Simulation summary

BePdF6 in P-1 | HSE06 hybrid DFT | calculated band gap: 3.47 eV
Ni1 P1 V1 in P4/nmm | DFT (PBEsol) | theoretical density: 6.81 g cm⁻³ | DOS(EF): 0.60 per eV per atom